* H6Na2Pd (Fm-3m), temperature: 300, doping: 20: scattering in proportion to the density of states in r2SCAN with spin-orbit coupling Seebeck coefficient α with DOS-proportional scattering at an n-type carrier density of 10²⁰ cm⁻³ and 300 K -82 uV/K, thermopower at p = 10²⁰ cm⁻³ and T = 300 K with a scattering rate proportional to the density of states 344 uV/K